O-covered Mo(110) (0.50 ML, threefold sites, 2×1), surface Mo atom (bonded to O and 10 Mo, and to 2 O of the adsorbate; 1.0 Å below the adsorbate-free surface's top heavy atom) beside reacted 2,2,6,6-tetramethyl-3,5-heptanedione (enol) (split into C11H19O2 (on Mo) and H (on O)), at a coverage of 0.55/nm² / r2SCAN+rVV10 (remark: other products may be lower) / bond length Mo-O: 2.11 Å / shortest bond length Mo-Mo: 2.65 Å / longest bond length Mo-Mo: 3.23 Å / shortest bond length Mo-O (to the adsorbate): 2.19 Å / longest bond length Mo-O (to the adsorbate): 2.22 Å